DFT results

## (101) surface of α-cristobalite SiO2 with a single-silanol density of 4.9 nm⁻², surface O atom (bonded to H and Si, and to Al of the adsorbate; 0.1 Å below the adsorbate-free surface's top heavy atom) beside the adsorbed product of the step O-AlEt2* + O3 → O-AlEt(OOOEt)* (earlier: AlEt3 monomer binds at O-H and loses Et as C2H6), coverage 0.61 per nm²
r2SCAN+rVV10 results
remark: the product may have lower forms
d(O–H): 0.97 Å
d(O–Si): 1.69 Å
oxygen–aluminum bond distance to the adsorbate: 1.96 Å

## hydroxylated α-Al2O3(0001) (15.3 bridging OH/nm²), surface O atom (bonded to H and 2 Al, and to Zr of the adsorbate; donating 2 H bonds to O; level with the adsorbate-free surface's top heavy atom; one of 3 alike) beside intact adsorbed Zr(OMe)4, coverage 0.73 per nm²
r2SCAN+rVV10 results
d(O–H): 0.98 Å
min. O-Al bond distance: 1.86 Å
d_max(O–Al): 1.98 Å
oxygen–zirconium bond distance to the adsorbate: 2.43 Å
r(H···O) of the shortest donated H-bond: 2.07 Å